Computed values

With HSE06 ΔSCF on r2SCAN geometries, we obtain for Mg on In's site next to N on P's site in zinc-blende InP (F-43m) (charge -1, atom: In with 1 N at 2.23 Å and 3 P at 2.59 to 2.60 Å, 2.2 Å from the defect) (remark: such values missed their lab check, which had only other elements; one k-point can split like atoms by about 0.3 eV) an In 3d core-level shift (CLS) referenced to the ideal bulk crystal of -0.12 eV.
With r2SCAN+rVV10, we obtain for AlEt3 adsorbed on hydroxylated bixbyite Y2O3(111), with 3.1 bridging OH per nm² (non-dissociative adsorption, θ = 0.52 nm⁻²) a sum of the net atomic Bader charges over the adsorbate of -0.03 e and an adsorption-induced vacuum level shift of 0.46 eV.
With r2SCAN+rVV10, we obtain for AlN in the NaCl (B1) structure containing 8.33% gallium and 8.33% lutetium on the metal sites (cell and ions relaxed to zero stress, single Al40Ga4Lu4N48 SQS cell) a volume/cation of 17.59 Å^3.
With transition-state theory on r2SCAN+rVV10, we obtain for the etch step (*N)2(*NH)SiF + HF(g) → (*N)2SiF2···*NH2 (HF adding across the Si-N back bond (to *NH), with a neighbouring group of the surface as the proton's relay) on (0001) surface of β-Si3N4 terminated by OH (6.0 nm⁻²) and NH (6.0 nm⁻²) (A_cell = 1.50 nm²) (remark: this method missed its lab check on barriers; the surface is metastable, as it has a lower form) a log₁₀ of the surface reaction rate constant k (s⁻¹) from the adsorbed state at 25 °C of -8.9, a log₁₀ of the surface reaction rate constant k (s⁻¹) from the adsorbed state at 250 °C of 0.0 and a log₁₀ of the surface reaction rate constant k (s⁻¹) from the adsorbed state at 600 °C of 4.7.
Calculations on the reaction SiH2Cl2(g) → SiHCl2* + H* (dissociative adsorption; SiHCl2 goes to the Sn atom and H to the Ge atom) at the two atoms of one dimer (bare Ge and bare Sn) on Ge(001)-(2×1):H surface, apart from the reacting sites (in-plane supercell area 2.56 nm²) with rev-vdW-DF2//r2SCAN+rVV10 (remark: r2SCAN+rVV10 missed its lab check on barriers; one fragment hasn't reached its own site; the product isn't quite the equation's; the saddle may be that of another motion) yield a reverse barrier from an intermediate of 0.76 eV.
Calculations on the band of the antisymmetric Zr-O stretch of O bonded to Hf and three Zr (mixed with the Zr-O stretch of O bonded to Hf and two Zr; one mode per cell) at the reacting site after the step HfCl3* → HfCl2* + Cl* (earlier: HfCl4 dissociates at its bond to Cl) on (-111)-oriented monoclinic ZrO2 with a bare surface (1.3 nm² per periodic cell) with DFT (PBEsol) (remark: not checked against measurements; the product may have lower forms; less sure, as it couples to atoms that were held; rough, from few k-points) yield an IR intensity per cell summed over both in-plane directions of 39 km/mol.
With hybrid DFT (HSE06), we obtain for a vacancy–hafnium defect pair (Vac_{N}–Hf_{Al}) in wurtzite AlN (P63mc, #186) (charge -1, spin 1/2, about C1 symmetry, nucleus: Al with 3 N at 1.92 to 1.95 Å, 2.76 Å from the atom with the most spin) (remark: the isotropic part lacks core polarization) a smallest-magnitude principal value of the ²⁷Al hyperfine tensor of -40.5 MHz, an aluminum-27 A-tensor principal value ranked second by magnitude of -46.7 MHz and a principal ²⁷Al hyperfine coupling of largest magnitude of -51.4 MHz.
Calculations on Fe6 cluster on freestanding monolayer MoS2 with one in 16 top S atoms missing (adsorbed without reacting with the surface) with rev-vdW-DF2 (remark: the same calculation in r2SCAN+rVV10 missed its lab check; the flat form isn't level) yield a flat-lying to heaped or upright conversion energy of -1.50 eV.
Calculations on a Si atom (bonded to 4 Si at 2.30 to 2.48 Å; 3.5 Å from the defect's centre; 2.6 Å into the Si from the interface) at an N dangling bond (backed by two Si) with added H (charge +2; 0.1 Å into the amorphous Si3N4 from the interface) in a stack of Si3N4/Si(001) interface with PBEsol ΔSCF on HSE06 geometries (remark: atoms' shifts narrowly missed their lab check; one small model of the interface; includes a wider rearrangement of the stack; the frozen core made Si's shifts 12% too large in test molecules) yield a Si 2p binding energy minus its mean over interior atoms of the silicon without the defect of 0.43 eV, an initial-state term of the Si 2p XPS chemical shift, measured from the mean peak position within the Si layer of the defect-free model of 0.61 eV and a total minus initial-state Si 2p binding energy shift, both relative to the interior average of the defect-free Si of -0.18 eV.
Calculations on the reaction O-Zr(C5H5)(OH)2* + H2O → O-Zr(OH)3* + CpH (co-reactant's ligand exchange; following O-H* + ZrCp(NMe2)3 → O-Zr(C5H5)(NMe2)2* + HNMe2 and then O-Zr(C5H5)(NMe2)2* + H2O → O-Zr(C5H5)(NMe2)(OH)* + HNMe2 and then O-Zr(C5H5)(NMe2)(OH)* + H2O → O-Zr(C5H5)(OH)2* + HNMe2; the grafted Zr is bonded to one O of the surface) on α-cristobalite SiO2(101) with 4.9 single silanols per nm² (1.63 nm² cell) with r2SCAN+rVV10 (remark: this method missed its lab check on barriers; a higher saddle may lie on the way; a lower path may exist) yield an activation energy Ea measured from the adsorbed state of 1.10 eV, a transition state energy ETS referenced to the non-interacting reactants of 0.27 eV, a reverse energy barrier from the product state before desorption of 0.52 eV and an overall energy barrier including desorption (largest rise from any state to a subsequent one) of 1.17 eV.
With hybrid DFT (HSE06), we obtain for a complex of vanadium at the silicon position and chlorine at the carbon position in 4H-SiC (4H polytype, charge +3, spin 1/2, on the quasi-cubic site of C and the quasi-cubic site of Si, about Cs symmetry, nucleus: C with 3 Si at 1.86 to 1.87 Å and 1 V at 1.95 Å, 1.95 Å from the atom with the most spin, mean of 2 alike) an isotropic HFCC for ¹³C of -13.4 MHz, an anisotropic ¹³C HFC A_aniso (A∥ = A_iso + 2A_aniso) of 3.36 MHz, a Voronoi spin population of the atom of 0.008 electrons, a spin-up minus spin-down s occupation in the atom's PAW sphere of -0.002 electrons and a Np↑ − Np↓ in the atom's PAW sphere of -0.003 electrons.
With DFT-LDA, we obtain for monolayer Ga2SeTe2 in the α-In2Se3 structure with atomic sequence Se–Ga–Te–Ga–Te from bottom to top (E(AbCaB) − E(polar, fourfold metal below), AbCaB with sixfold metals and centred middle anion on its own relaxed lattice) (remark: not checked against measurements; rough, as the gap is nearly or fully closed; the gap closes away from the polar form, so it's sensitive to the k-mesh) a ΔE_tot w.r.t. the polar polymorph of 51.27 meV per 5-atom cell.
With DFT (r2SCAN), we obtain for Si(0001) surface (P63/mmc, #194) (hexagonal-diamond structure, 19.0 Å slab, cut between atomic planes 2.37 Å apart, reconstructed in a cell of 3.83 × 6.63 Å, for the Si atom 1.35 Å below the outermost atom) (remark: may depend on the slab's thickness) a Bader charge of 0.12 e and a nearest-neighbor Si-Si distance of 2.367 Å.
With r2SCAN-D4/SMD//B3LYP-D4, we obtain for the aqueous cleavage of the Si-Si bond of Si(OH)3-SiH2BH3⁻ (a cluster model of boron-doped silicon) by water (in neat water with 3 additional explicit waters, associative route) (remark: this method missed its lab check; the change with temperature is unreliable) a log10 of the reaction rate per bond in 1/s from the Eyring equation for pure water at 80 °C of -10.3 and a log10 of the reaction rate per bond in 1/s from the Eyring equation for pure water at 160 °C of -7.8.
Calculations on the reaction O-AlMe(OiPr)* + H2O → O-Al(OH)(OiPr)* + CH4 (co-reactant's ligand exchange; following O-H* + AlMe2(OiPr) → O-AlMe(OiPr)* + CH4; the grafted Al is bonded to one O and one OH of the surface) on hydroxylated (0001) surface of hexagonal La2O3 with 10.0 OH groups per nm² (in-plane supercell area 1.20 nm²) with ωB97M-V//r2SCAN+rVV10 (remark: r2SCAN+rVV10 missed its lab check on barriers) yield an Ea from the adsorbed state of 1.26 eV, a relative energy of the transition state (zero = separated reactants) of 0.56 eV and an energy barrier of the reverse surface reaction, from adsorbed products of 2.31 eV.
With RPBE//rev-vdW-DF2, we obtain for the reaction Me-amd* → CH3CNCH3* + CH3N* on Al-terminated NiAl(100) (Me-amd: N,N'-dimethylacetamidinate) a forward activation barrier from the adsorbed reactant of 0.20 eV.
Calculations on the reaction of H3PO4 with Sc(OH)2(H2O)–OSc(OH)2(H2O) (model compound for Sc2O3) that cleaves the Sc–O linkage in aqueous solution (3 additional explicit water molecules, 1 M etchant, pathway in which the metal first binds the incoming group) with ωB97M-V/SMD//B3LYP-D4 (remark: this method missed its lab check; a structure keeps a stray imaginary mode; includes the metal's uptake of water; the metal may hold too few waters; forms with a further bridge, which can be much lower, were left out) yield a complexation free energy at 25 °C (reactant complex minus separated reactants) of -118.4 kJ/mol.
With LAK on r2SCAN geometries, we obtain for an O atom (bonded to 1 Ga and 3 Zn; 3.12 Å from the defect) at an O vacancy with one H 2.4 Å away (charge -1; as H on metal; the missing O was bonded to 1 Ga and 3 Zn; the metals nearest to the vacant site are Zn at 1.6 Å, Ga at 1.8 Å, Zn at 2.0 Å, Zn at 2.5 Å and Zn at 3.5 Å) in amorphous Ga-Zn oxide (Ga:Zn = 1:2) (remark: such values missed their lab check; a learned potential made the glass; metals trap two of the electrons, and in HSE06 such forms are almost never as stable as charge +1) a ¹⁷O quadrupole coupling constant (C_Q) of -3.31 MHz.
With DFT (r2SCAN), we obtain for an O atom (bonded to 2 In and 2 Zn; 3.86 Å from the defect) at interstitial H (charge -1; as a hydroxyl; nearest metals Zn at 2.3 Å, Zn at 2.4 Å, Zn at 2.4 Å, In at 2.7 Å and Zn at 2.8 Å) in amorphous In-Zn-O with In:Zn = 1:3 (remark: such values missed their lab check; a learned potential made the glass; it may ionize in a larger cell; metals trap two of the electrons, and in HSE06 such forms are almost never as stable as charge +1; includes a lasting rearrangement of the glass) a ¹⁷O quadrupole coupling constant (C_Q) of 2.89 MHz and an electric-field-gradient (EFG) asymmetry η of 0.51.
Calculations on a Zn atom (neighbours O at 1.92, 1.96 and 1.99 Å; H at 1.65 Å; nearest metal Zn at 2.59 Å; 1.65 Å from the defect) at interstitial H (charge -1; as H on metal; nearest metals Zn at 1.6 Å, Zn at 1.7 Å, Ga at 2.5 Å, Zn at 2.5 Å and Ga at 3.0 Å) in amorphous InGaZnO_x (In/Ga/Zn molar ratio 2/1/3) with r2SCAN ΔSCF (remark: not checked against measurements; a learned potential made the glass; usually not the lowest form at this charge; without the cell's charged background, about 0.2 eV higher per unit of positive charge) yield a core-electron binding energy shift ΔCEBE of Zn 2p from the Zn mean in the defect-free film of 0.26 eV.
With r2SCAN on HSE06 geometries, we obtain for a nitrogen–gallium defect pair (N_{As}–Ga_{As}) in ZB GaAs (charge -1, spin 1/2, about C1 symmetry, nucleus: As with 4 Ga at 2.45 to 2.50 Å, 4.0 Å from the atom with the most spin) (remark: the isotropic part lacks core polarization; in a test radical the isotropic part was over 25% off the all-electron value) a ⁷⁵As isotropic hfcc of 63.2 MHz and a b(⁷⁵As) (anisotropic hf term, A∥ = a + 2b) of 19.2 MHz.
With rev-vdW-DF2, we obtain for the reaction Ni(CH2CHCH2)(Cp)* → Ni(CH2CCH2)(Cp)* + H* on Si-terminated NiSi2(111) precovered with 5.2 CH3 per nm² (slab cell with a surface area of 1.15 nm²) (remark: this method missed its lab check on clean surfaces' barriers; DFT didn't follow the whole path; the clean surface's value is doubtful) a ΔEa,app (covered − clean), with gas-phase reference states of 1.79 eV.
Calculations on gaseous SbOBr (name: bromooxoantimony) with binary-encounter-Bethe (BEB) theory on G0W0 levels//ωB97X-D3(BJ) (remark: not checked against measurements) yield an electron-impact total ionization cross section (TICS) at 100 eV of 9.69 Å², an electron-impact total ionization cross section (TICS) at 200 eV of 7.46 Å², an electron-impact total ionization cross section (TICS) at 500 eV of 4.27 Å² and an electron-impact total ionization cross section (TICS) at 1000 eV of 2.56 Å².
With PBE0-D3(BJ)/SMD//B3LYP-D4, we obtain for the aqueous cleavage of the Si-N bond of SiF2-NH in the ring SiF2NH(SiH2NH) (a cluster model of silicon nitride) by HF (3 further explicit waters, etchant at 1 mol/L, associative path) (remark: this method missed its lab check; ωB97M-V's Si-N barriers are far below those from measured etch rates) an activation free energy at 25 °C (largest rise from the reactants or any earlier minimum) of 33.2 kJ/mol and a log10 of the Eyring rate constant per bond (s⁻¹) at 25 °C and 1 M etchant of 7.0.